Calculated properties

Task: estimate the r²SCAN result for S substituting for O (site 2 of 4) in UI2O8 [P21/c] (1 in 32).
Answer: energy of substitution 3.5 eV

Task: estimate the PET-OMAD-S+D3(BJ) (machine-learned potential) result for MgCd<sub>2</sub>Zn<sub>3</sub>Se<sub>6</sub> [Cm].
Answer: bulk modulus 59 GPa

Q: What does MACE-MPA-0+D3(BJ) (machine-learned potential) give for Si substituting for Ga (Si<sub>Ga</sub>) in In<sub>2</sub>GaSe<sub>3</sub> [C2/m] (substitution level 1/6)?
A: The energy of substitution is 0.7 eV.

Task: estimate the HSE result for Li substituting for Ge (Li<sub>Ge</sub>) in Zr<sub>3</sub>GeO<sub>8</sub> [I-42m] (substitution level 1/4).
Answer: calculated widest gap in the density of states around E<sub>F</sub> 3.745 eV, calculated gap between the highest occupied and lowest unoccupied levels 0.317 eV, total magnetic moment per cell 3 μ_B and largest on-site spin moment 0.565 μ_B

When Cs2AgBiCl6 (double perovskite, Fm-3m) is measured, the band gap is 2.77 eV.
Task: estimate the SG4 result for Cs<sub>2</sub>AgBiCl<sub>6</sub> [I4/m].
Answer: calculated band gap E<sub>g</sub> 1.7 eV

Q: What does HSE give for the (010) surface of SiGe [P21/m] (7.8 Å film, hydrogen-capped)?
A: The electron affinity (EA) is 3.1 eV.

Q: What does optPBE-vdW give for a neutral missing Ru atom (V<sub>Ru</sub>) (14-fold site) in Ru<sub>3</sub>CuAl<sub>4</sub> [Pmmm] (32 atoms per supercell)?
A: The density of electronic states g(E) within roughly 0.4 eV on either side of the Fermi level is 0.353 states/eV per atom.

Task: estimate the GGA-PBEsol result for a neutral missing Cu atom (V<sub>Cu</sub>) (site 1 of 3) in MgCu<sub>9</sub>In<sub>2</sub> [C2/m] (36-atom simulation cell, with respect to the elemental phases).
Answer: ΔE<sub>f</sub> 0.6 eV

In the lab, InSe (ε and β) shows a band gap of 1.25 eV (298 K, direct, approximate).
Q: What does B1WC give for InSe [Cm]?
A: The calculated band gap E<sub>g</sub> is 1.1 eV.

Task: estimate the r²SCAN-L result for Sr<sub>3</sub>MgN [R-3m].
Answer: density of electronic states g(E) within roughly 0.4 eV on either side of the Fermi level 0.814 states/eV per atom

Q: What does GGA-PBEsol give for MgCuAgGeO<sub>4</sub> [I-4] (remark: doubtful: the cell and its end members may not have kept one structure)?
A: The ΔH<sub>mix</sub> relative to MgAg<sub>2</sub>GeO<sub>4</sub> (I-4) and MgCu<sub>2</sub>GeO<sub>4</sub> (I-4) is 7.268 meV/atom.

Q: What does GGA-PBEsol give for Ga<sub>3</sub>AlPSb<sub>3</sub>(11-20) [P3m1] (6.3 Å thick layer)?
A: The electron affinity (EA) is 4.6 eV.

Task: estimate the optB88-vdW result for a neutral Se-on-W antisite (next to 6 S) in WMoSSe3 [P-6m2] (36-atom cell, from the pure elements) (remark: doubtful: it includes the strain energy of another functional's geometry).
Answer: ΔE<sub>f</sub> 5.5 eV

Task: estimate the r²SCAN result for a neutral Cr antisite on the Nb site (Cr<sub>Nb</sub>) in Nb<sub>2</sub>Cr<sub>3</sub>Si [R-3m] (24-atom simulation cell, with respect to the elemental phases).
Answer: ΔE<sub>f</sub> 1.5 eV

Task: estimate the r²SCAN result for triclinic CdRbSbBr3Cl3 [P1, triclinic] (remark: doubtful).
Answer: harmonic mean of the directional hole effective masses 3.697 m_e

Task: estimate the r²SCAN result for Nb<sub>2</sub>W<sub>2</sub>Ge<sub>3</sub>Si<sub>5</sub> [Pmm2].
Answer: density of electronic states g(E) within roughly 0.4 eV on either side of the Fermi level 0.256 states/eV per atom